Computed values

| Compound | Case | Functional | Remark | Result |
|---|---|---|---|---|
| aqueous acid attack by H3O⁺ on cluster-modeled SiO2 (Si(OH)2F-OSiH3) with hydrolytic Si-O bond rupture | 3 additional explicit water molecules, 1 M etchant, associative mechanism | ωB97M-V/C-PCM//B3LYP-D4 | this method missed its lab check; probably too high, as the hydronium must stay beside the bond | Gibbs free energy of the reactant complex relative to the separated reactants at 25 °C 42.3 kJ/mol; free-energy difference at 25 °C (first intermediate, an adduct, minus separated reactants) 70.3 kJ/mol; Gibbs energy ΔG at 25 °C of transition state 2 (2 hydrogen transfers) referenced to infinitely separated reactants 99.5 kJ/mol; relative Gibbs energy of the adduct INT2 (25 °C, separated reactants as zero) 84.7 kJ/mol; Gibbs free energy of TS3 (Si-O bond cleavage) relative to the separated reactants at 25 °C 85.5 kJ/mol; Gibbs energy ΔG of the post-reactive complex relative to the reactants at infinite separation (25 °C) 64.0 kJ/mol |
| bimolecular gas-phase insertion step SiCl2 + GeCl4 → GeCl3SiCl3 | - | ωB97X-D3(BJ) | - | q_Hirshfeld(Ge) in the product 0.31 e; q_Hirshfeld(Si) in the product 0.27 e |
| ZB GaAs | Be replacing Ga (Be_Ga), q = -1, defect density 1×10²⁰ cm⁻³, without phonon-carrier scattering | PBEsol (partly with r2SCAN force constants) + T-matrix and Boltzmann transport | the same calculation in r2SCAN missed its lab check on dopants that give free carriers; the defect's scattering is probably a little low | drop in κ_lat at room temperature 19 %; Δ(1/κ) at room temperature 6.7 m K/kW |
| amorphous In-Ga-Zn-O (In:Ga:Zn = 5:1:3) | Ga atom (bonded to 4 O; 2.86 Å from the defect) at interstitial H (charge -1; as a hydroxyl; nearest metals Ga at 2.4 Å, In at 2.4 Å, In at 2.7 Å, Ga at 2.9 Å and In at 2.9 Å) | r²SCAN | not checked against measurements; a learned potential made the glass; the structure isn't a minimum in HSE06; metals trap two of the electrons, and in HSE06 such forms are almost never as stable as charge +1; includes a lasting rearrangement of the glass; without the cell's charged background, about 0.2 eV higher per unit of positive charge; with the core hole its sign may differ | initial-state Ga 1s binding energy relative to the average for gallium in the defect-free film 0.26 eV; initial-state contribution to the Ga 1s binding energy shift, referenced to the same atom with no defect present 0.17 eV |
| glassy HfO2 | reaction Hf-O + NH3 → Hf-NH2 + H-O of one molecule with one Hf-O bond, one typical reaction site, bond length 2.2 Å, first shell of the attacked Hf: 6 O, of the leaving O: 4 Hf at 99°, 102° and 105° to the bond | rev-vdW-DF2 on r2SCAN+rVV10 geometries | not checked against measurements; a learned potential made the glass; other bonds change too; the search is unsure in glasses with a metal | E(pre-reaction complex) − E(empty glass) − E(free molecule) -0.37 eV |
| Ta-site Mg in amorphous Cu50Ta50 | unweighted average over sites | RPBE on r2SCAN geometries | not checked against measurements; a learned potential made the glass; only 1 site gave a value; sites were chosen for an easy hop of the host's atom | binding energy of the solute–V_Ta pair at neighbouring sites (positive = bound) 0.73 eV; Em into a neighbouring V_Ta 0.10 eV |
| substitutional N on the O site in freestanding SnO monolayer | - | r2SCAN+rVV10+SOC | such values missed their lab check | (1+/0) charge transition level above the VBM -0.05 eV; donor ionization energy (1+/0) 3.46 eV; absolute (+1/0) transition level (vacuum level = 0) -5.91 eV; acceptor ionization energy (0/1−) 1.15 eV; (0/1−) charge transition level below the CBM 2.26 eV; absolute (0/-1) transition level (vacuum level = 0) -4.71 eV |
| an isolated pair of neutral N and In atoms | lowest electronic state found, relative to the separate atoms | scalar-relativistic r2SCAN | not checked against measurements | interatomic potential at 0.45 Å 965.4 eV; interatomic potential at 0.5 Å 715.0 eV; interatomic potential at 0.6 Å 396.4 eV; interatomic potential at 0.7 Å 227.8 eV; interatomic potential at 0.8 Å 136.4 eV; interatomic potential at 0.9 Å 83.95 eV |
| amorphous SiO2 with 4.1 OH per nm² | reaction [C5H13O2Si]* + Mo(cht)(CO)3 → [C5H13O2Si]Mo(cht)(CO)2* + CO (Mo(cht)(CO)3 = tricarbonyl(cycloheptatriene)molybdenum) at a full inhibitor layer of trimethoxy(propyl)silane (bound by Si(nPr)(OMe)3 + H* → SiC5H13O2* + CH4O; 2.8 per nm²), less one molecule per cell,, 1.45 nm² cell, gas at 10 Pa | transition-state theory on ωB97M-V//r2SCAN+rVV10 | not checked against measurements; from a constrained structure, not a true saddle; one patch of a glass that a learned potential made; the constraint may raise the top; the slab has a lower form; with estimated vibrations | log10 of the net turnover frequency in s⁻¹ at 150 °C, neglecting competing reactions -13.2; log10 of the net turnover frequency in s⁻¹ at 250 °C, neglecting competing reactions -11.0; log10 of the net turnover frequency in s⁻¹ at 350 °C, neglecting competing reactions -9.4 |
| amorphous Si3N4 surface with 4.3 NH2 nm⁻² and 4.3 NH nm⁻² | reaction N-H* + HfCp2Me2 → N-Hf(C5H5)2Me* + CH4 (HfCp2Me2 = bis(cyclopentadienyl)dimethylhafnium) at a full inhibitor layer of acetylacetone (enol) (bound by Hacac + NH2* → C5H7O2* + NH3; 3.4 per nm²), less one molecule per cell,, 1.16 nm² surface unit cell, gas-phase pressure of 10 Pa | transition-state theory on rev-vdW-DF2//r2SCAN+rVV10 | not checked against measurements; its edge-sharing tetrahedra may be unusually reactive; one patch of a glass that a learned potential made; the slab has a lower form; with estimated vibrations | log10 of the net turnover frequency in s⁻¹ at 150 °C, neglecting competing reactions -28.4; log10 of the net turnover frequency in s⁻¹ at 250 °C, neglecting competing reactions -23.6; log10 of the net turnover frequency in s⁻¹ at 350 °C, neglecting competing reactions -20.2 |
| a-InGaZnO4 obtained at a quenching rate of 270 K ps⁻¹ | In atom (bonded to 6 O; 3.31 Å from the defect) at interstitial H (charge -1; as H on metal; nearest metals Zn at 1.7 Å, In at 1.8 Å, Ga at 2.5 Å, Zn at 3.3 Å and Zn at 3.3 Å) | r²SCAN | not checked against measurements; a learned potential made the glass; usually not the lowest form at this charge; without the cell's charged background, about 0.2 eV higher per unit of positive charge; with the core hole its sign may differ | initial-state In 1s binding energy relative to the average for indium in the defect-free film -0.13 eV; initial-state contribution to the In 1s binding energy shift, referenced to the same atom with no defect present 0.24 eV |
| non-crystalline Ga2O3 | O atom (bonded to 3 Ga; 2.59 Å from the defect) at an O vacancy (charge 0; the missing O was bonded to 3 Ga; nearest metals Ga at 1.5 Å, Ga at 1.7 Å, Ga at 2.2 Å, Ga at 3.3 Å and Ga at 3.5 Å) | r²SCAN | such values missed their lab check; a learned potential made the glass | oxygen-17 quadrupolar coupling C_Q 5.58 MHz; quadrupole asymmetry parameter η 0.79 |
| clean (0001) surface of ruthenium | tetrakis(dimethylamido)hafnium adsorbed on a full inhibitor layer of butanoic acid (bound by nPrCOOH → C4H7O2* + ½ H2; 6.3 per nm²), less one molecule per cell,, 1.57 nm² supercell | transition-state theory on optB88-vdW//r2SCAN+rVV10 | not checked against measurements; with estimated vibrations | log10 of the rate constant for non-dissociative desorption in s⁻¹ at 150 °C 11.3; log10 of the rate constant for non-dissociative desorption in s⁻¹ at 250 °C 12.8 |
| Si2H6(ads) → 2 SiH3(ads) on Mo3Si(110) with Si termination | - | r2SCAN+rVV10//rev-vdW-DF2 | the same calculation in rev-vdW-DF2 missed its lab check; an adsorbate has partly split; an earlier saddle may be higher | Ea from the adsorbed reactant 0.12 eV |
| reaction NbO(NH2)(g) → NbO(g) + NH2(g) | - | PBE0-D3(BJ)//ωB97X-D3(BJ) | not checked against measurements | D_0 3.51 eV |
| fully NH-covered TiN(111), with NH on the N sites that continue the bulk lattice | Ti atom (in Cl3Ti; bonded to 3 Cl, and to 3 N of the surface) of the adsorbed product of the step N-H* + TiCl4 → N-TiCl3* + HCl, θ = 1.08 nm⁻² | r2SCAN+rVV10 | an idealized termination; the product may have lower forms | minimum Ti–Cl bond length 2.31 Å; largest bond length d(Ti–Cl) 2.43 Å; closest Ti–N contact distance to the surface 1.95 Å; d_max(Ti–N) to the surface 2.21 Å; Δz above the uppermost heavy atom of the adsorbate-free surface 1.4 Å |
| N at the Σ9 symmetric tilt boundary with GB plane (114) and tilt axis [1-10] in bcc Mo | optimal segregation site, A = 0.84 nm² per solute atom | r²SCAN | - | minimum N-Mo distance from the solute 2.16 Å; Q_Bader(N solute) -1.51 e; Voronoi cell volume of the N solute 9.9 Å^3 |
| gaseous SeHPh⁺ | doublet, cation of: hydrido(phenyl)selenium | ωB97X-D3(BJ) | - | centre-to-ligand Se–H distance 1.471 Å; centre-to-ligand Se–C distance 1.827 Å; C–Se–H valence angle 97 deg |
| bare monoclinic ZrO2(-111) | Si atom (in C3H9Si; bonded to 3 C, and to O of the surface) of reacted SiMe3Cl (split into C3H9Si (on O) and Cl (on Zr)), coverage 0.75 per nm² | r2SCAN+rVV10 | other products may be lower | minimum Si–C bond length 1.86 Å; largest bond length d(Si–C) 1.87 Å; Si–O bond length to the surface 1.66 Å; Δz above the uppermost heavy atom of the adsorbate-free surface 1.7 Å |
| F-43m SiGe host with gallium incorporated at 3.12% of the germanium lattice positions (7.3×10²⁰ cm⁻³) | ordered alloy, neutral dopants in a periodic supercell, undoped r2SCAN lattice parameters, without SOC | TASK on r2SCAN geometries | not checked against measurements | Fermi energy measured down from the top of the valence band in the dopant-free host with as many holes and a uniform neutralizing background 0.329 eV |
| amorphous In-Zn oxide (In:Zn = 1:5) | Zn atom (bonded to 3 O; to 4 O without the defect; 2.38 Å from the defect) at an O vacancy (charge 0; the missing O was bonded to 1 In and 4 Zn; nearest metals Zn at 1.7 Å, Zn at 1.7 Å, In at 2.3 Å, Zn at 2.3 Å and Zn at 2.4 Å) | HSE06 on r2SCAN geometries | such values missed their lab check; a learned potential made the glass; it may ionize in a larger cell | electric quadrupole interaction constant C_Q(⁶⁷Zn) 50.0 MHz |
| aqueous oxidation of the Si-H bond of SiH(SiH3)2-H (a cluster model of silicon) by H2O2 with HF | 3 additional explicit water molecules, 1 M preassociated etchant, single-step oxidation | LC-ωPBE-D3(BJ)/SMD//B3LYP-D4 | this method missed its lab check; the change with temperature is unreliable; B3LYP-D4 and ωB97M-V disagree, so the saddle may be misplaced | common logarithm of the transition-state theory (TST) rate per bond per second with 1 molar pre-associated etchant at 80 °C -16.1 |
| an isolated pair of neutral Fe and Se atoms | lowest electronic state found, classical scattering by the repulsive part of the potential, by centre-of-mass energy | scalar-relativistic LDA | not checked against measurements | MTCS at 100 eV 3.60 Å²; MTCS at 300 eV 2.30 Å²; MTCS at 1000 eV 1.23 Å²; MTCS at 3000 eV 0.619 Å² |
| c-In2O3 | In vacancy paired with N replacing O (V_In–N_O), charge +2, C1 symmetry, local vibrational mode: the highest of 3 found about its light atoms | PBEsol at r2SCAN's lattice | its lab check passed, but had no case like this; the defect has a further local mode, which wasn't calculated | harmonic vibrational wavenumber 1294 1/cm |